Calculated properties

(110)-oriented B1 zinc monoxide surface, 9.1-Å-thick slab | HSE06 hybrid DFT | computed smallest direct gap 1.565 eV; vs measured: bulk ZnO (hexagonal, P63mc): band gap = 3.3 eV
Mg3ZnO4 [R-3m], (11-20) surface, 7.5 Å film | HSEsol | computed smallest direct gap 2.810 eV
BiSbSeTe2 [No. 12], two-dimensional structure, 2 layers thick | DFT-LDA | computed smallest direct gap 0.480 eV
(100)-oriented SnZnBeGeP4 surface [No. 82], 13.5-Å-thick slab | revPBE | computed smallest direct gap 0.264 eV
akimotoite (magnesium metasilicate), (0001) face, 13.7-Å-thick slab | r2SCAN meta-GGA | computed smallest direct gap 4.723 eV; vs measured: bulk MgSiO3 (enstatite, Pbca): band gap = 8.8 eV (300 K, normal-incidence specular reflectance)
ZrO2 [P42/nmc], (100) surface, 3.6 Å film | HSE06@PBE | computed smallest direct gap 5.548 eV; vs measured: ZrO2 (tetragonal, P42/nmc): smallest direct gap = 5.87 eV (film, nanostructure, 5 nm layers in Al2O3 nanolaminate, Al2O3 absorption subtracted, optical transmission and reflection)
calcium dichloride (CaCl2) [No. 225], (111) face, 7.6-Å-thick slab | r2SCAN meta-GGA | computed smallest direct gap 5.914 eV; vs measured: bulk CaCl2 (Pnnm): band gap = 10.5 eV (single crystal, XPS and quantum yield)
GeBi2Te4 [No. 166], two-dimensional structure, 2 layers thick | LDA (VWN) | computed smallest direct gap 0.601 eV; vs measured: bulk GeBi2Te4 (R-3m): band gap = 0.18 eV